First-principles data

At the r2SCAN level, (Ca, Ge)-codoped w-GaN with Ca on 16.7% and Ge on 16.7% of cation sites (0 GPa, one Ga₃₂Ca₈Ge₈N₄₈ quasirandom supercell, spatially uniform +P to −P switching through P6_3/mmc) (remark: not checked against measurements) shows a switching barrier of 402.3 meV per formula unit, an energy of the reversed state relative to the start, with the dopants left in place of -1.3 meV per formula unit and a spontaneous polarization (half the charge switched along c) of 124.7 μC/cm².